Computed values

Calculations on gaseous AsF (name: arsenic monofluoride) with binary-encounter-Bethe (BEB) theory on Hartree-Fock orbitals with an ωB97M-V threshold (remark: not checked against measurements) yield an electron-impact total ionization cross section (TICS) at 10 eV of 0.136 Å², an electron-impact total ionization cross section (TICS) at 12 eV of 0.549 Å², an electron-impact total ionization cross section (TICS) at 15 eV of 1.10 Å², an electron-impact total ionization cross section (TICS) at 20 eV of 1.98 Å², an electron-impact total ionization cross section (TICS) at 30 eV of 3.32 Å² and an electron-impact total ionization cross section (TICS) at 50 eV of 4.36 Å².
With DFT (PBEsol), we obtain for a periodic (001) heterostructure of alternating B1-phase MgO and BeO layers (4 and 2 cation planes in turn, stress-free, space group Pmn21, pseudocubic axes a ≤ b, single domain at 0 K and fixed strain) (remark: not checked against measurements; the rock-salt cell is probably only metastable; r2SCAN+rVV10 misses the rise in permittivity seen in real (Be,Mg)O films) an out-of-plane ε_r between E = ±1 MV/cm of 12.0, a dielectric polarisation induced along the layer normal by a 1 MV cm⁻¹ field of 0.97 μC/cm² and a stored energy density ∫E dP from 0 to 1 MV/cm normal to the layers of 0.49 J/cm³.
With rev-vdW-DF2//r2SCAN+rVV10, we obtain for the etch step H2O2(g) → H2O (near the surface, with no covalent bond to it) + O (on the site's own Si and its neighbour Si), with the surface's Si-Si (the named bond) parted (the first reaction of H2O2 near the Si-Si dimer bond of (*O)(*Si)(*SiH)SiH; O inserted in one of its back bonds) on (2×1) Si(100) with H on every dimer atom, one each (1.18 nm^2 surface supercell) (remark: not checked against measurements) an adsorption energy E_ads prior to reaction, with negative values for exothermic adsorption of -0.31 eV and a reaction energy ΔE_r from the isolated reactants to the product of -5.47 eV.
Calculations on a Zn atom (bonded to 5 O; 3.67 Å from the defect) at an O vacancy holding one H (charge +1; as H on metal; the missing O was bonded to 2 Ga and 1 Zn; nearest metals Zn at 1.9 Å, Ga at 1.9 Å, Ga at 1.9 Å, Ga at 3.2 Å and Ga at 3.4 Å) in In-Ga-Zn oxide (amorphous, 1:1:4 metal atomic ratio) with HSE06 on r2SCAN geometries (remark: such values missed their lab check; a learned potential made the glass) yield a QCC C_Q for Zn-67 of -3.4 MHz.
Calculations on the bcc Mo(110) / fluorite AuAl2(110) junction (listed from the bottom up, matched at 4:1 surface cells, strained by up to 2.4%, close-packed rows parallel) with PBEsol + spin-orbit coupling + Landauer transport (remark: the same calculation in r2SCAN missed its lab check on sharp joins of pure metals; an idealized interface) yield an areal resistance of 2.33 fΩ m², a mean electron reflectivity seen from the lower Mo of 77.2 %, an average reflection probability of electrons arriving from the overlying AuAl2 of 55.1 % and a G/A (Landauer) of 0.2834 ×10¹⁵ S/m².
Calculations on Be on Ru's site at the coherent twin boundary on (111) in Ru [Fm-3m] with r2SCAN meta-GGA yield a QTAIM charge of Be in the site adjacent to the fault plane of 1.40 e, a nearest-neighbour distance of Be at the site closest to the fault plane of 2.649 Å, a Bader charge of Be far from the fault of 1.32 e, a shortest interatomic distance to Be at a site far from the fault of 2.674 Å and a defect relaxation volume away from the fault, in the bulk-like region of -2.8 Å3.
Calculations on the gas-phase reaction SiBrCl3 → SiBrCl2 + Cl with ωB97M-V//PBE0-D3(BJ) (remark: not checked against measurements) yield a reaction enthalpy at 298 K of 456.1 kJ mol⁻¹.
With rev-vdW-DF2, we obtain for a PtS2 monolayer on a polar α-In2Se3 monolayer (2×2/√3×√3 interface, twist θ = 30°, polar sheet strained to commensurability, its P away from PtS2, contact on its CN = 6 side) (remark: not checked against measurements) an interlayer binding energy of 14.57 meV/Å², a vertical distance between the nearest atomic planes of adjacent layers of 3.210 Å and a vacuum-to-vacuum electrostatic potential step (top minus bottom) of -1.180 V.
With HSE06 on r2SCAN geometries, we obtain for an O atom (bonded to 3 In and 1 Zn; 3.10 Å from the defect) at interstitial H (charge -1; as H on metal; nearest metals Zn at 1.6 Å, In at 1.9 Å, In at 2.9 Å, Zn at 3.1 Å and In at 3.5 Å) in a-In-Zn-O (cation ratio In:Zn = 5:1) (remark: such values missed their lab check; a learned potential made the glass; usually not the lowest form at this charge) a ¹⁷O quadrupolar coupling constant C_Q of 1.31 MHz.
Calculations on the etch step (*O)3SiH + HCl(g) → (*O)3SiCl + H2(g) (HCl replacing H) on α-cristobalite SiO2(101) with 4.9 Si-H per nm² (1.63 nm² cell) with transition-state theory on HSE06-D3(BJ)//r2SCAN+rVV10 with a ωB97M-V cluster correction (remark: r2SCAN+rVV10 missed its lab check on barriers) yield a log10 of the rate of passage through the TS in s⁻¹ per free site from the gas-phase reactant at 1 Torr and 25 °C of -26.0, a log10 of the rate of passage through the TS in s⁻¹ per free site from the gas-phase reactant at 1 Torr and 250 °C of -13.7, a log10 of the rate of passage through the TS in s⁻¹ per free site from the gas-phase reactant at 1 Torr and 600 °C of -7.0, a log10 k (k in s⁻¹, reaction from the adsorbed state, 25 °C) of -20.0 and a log10 k (k in s⁻¹, reaction from the adsorbed state, 250 °C) of -6.4.
Calculations on InAs (F-43m) with Si on 1.56% of the In sites (2.8×10²⁰ cm⁻³) (periodic array of neutral dopants, at the undoped r2SCAN+rVV10 lattice, no spin-orbit coupling) with LAK on r2SCAN geometries (remark: not checked against measurements) yield a ΔE_V on doping (host-core aligned) of -0.023 eV, a band-unfolding weight of the VBM state of 98 %, a fraction of the valence band edge state on silicon of 0.1 %, a doping-induced conduction band edge shift (aligned at the host cores) of -0.077 eV, an unfolded weight at the conduction band edge E_c of 96 % and a silicon character of the conduction band edge of 1.6 %.
Calculations on the jump of one host Ti atom into a neighboring Ti vacancy in Ti5Si3 [P63/mcm] (3.16 Å jump with fractional vector 0, 0.25, 0.5, from the 6g Ti site to an equivalent one) with r2SCAN meta-GGA (remark: not checked against measurements; not relaxed in its magnetic state) yield a migration barrier of 2.06 eV.